DFT results

Formula & Case & Theory & Remark & Log10 of the uptake rate on NiSi(010) over that on SiO2 (150 °C) & Log10 of the uptake rate on NiSi(010) over that on SiO2 (250 °C) & Log10 of the uptake rate on NiSi(010) over that on SiO2 (350 °C) \\
\hline
bare NiSi(010), in the setting Pnma, whose b is the shortest axis versus amorphous SiO2 with 4.1 OH per nm² & initial uptake of Mo(CO)6 with no inhibitor, precursor at 10 Pa & transition-state theory on rev-vdW-DF2//r2SCAN+rVV10 (no better than guessing on published processes) & this method missed its lab check on sticking probabilities; first steps on ideal surfaces, not a film's selectivity; one patch of a glass that a learned potential made; the slab has a lower form; this approach missed its lab check on selectivity & 7.3 & 5.9 & 4.8 \\